At the BLYP level, Sr2Se3 (I41md) (pressure: 1 GPa) shows a volume of 30.0 Å³ per atom. According to DFT-r2SCAN, CuGaC4N4 (P-43m) (+1.5% [111] uniaxial strain) has a volume of 19.6 Å³ per atom. According to HSE12s, molybdenum triboride (R-3m) ((0001) in-plane biaxial strain of +1.6%) has a volume of 9.1 Å³ per atom. According to PET-OMat-S (machine-learned potential), MgHfN2 (I41/amd) has a volume of 11.3 Å³ per atom. According to DFT-PBEsol, Na2CdThTe4 (P2/m) has a volume of 31.2 Å³ per atom. At the DFT-PBEsol level, InAl3N3Sb (Pm) shows a volume of 16.1 Å³ per atom. According to r²SCAN+SOC, In2SeCl4 (I4/mmm) has a volume of 31.0 Å³ per atom. At the DFT (LDA) level, Mo6PtCu (Pm-3) shows a volume of 14.5 Å³ per atom. According to DFT-HSE06, ScZrRhCu (F-43m) (at 12 GPa) has a volume of 16.0 Å³ per atom. At the MACE-MPA-0 (machine-learned potential) level, Ca3Sc2O6 (I4/mmm) shows a volume of 14.2 Å³ per atom. At the DFT-PBEsol level, Nb2TiCN2 (I4/mmm) shows a volume of 10.4 Å³ per atom. At the DFT-HSE06 level, Pb2Sn2Se2STe (Cm) ((001) in-plane biaxial strain of +3%) shows a volume of 30.1 Å³ per atom.